triclinic AlCdGaSSeTe<sub>2</sub> (P1) by DFT-r2SCAN → enthalpy of formation -0.7 eV/atom
Mg2AgAlSe4 (I-42m) by HISS → conduction-band effective mass 0.20 m_0
zinc-blende InP (F-43m) by DFT-r2SCAN → computed E<sub>g</sub>^dir 1.038 eV [experiment: band gap 1.35 eV (sphalerite, at Γ)]
D022 Al<sub>3</sub>V (I4/mmm), (110) biaxial strain, ε = +0.5% by DFT-r2SCAN → volume per atom 15 Å³/atom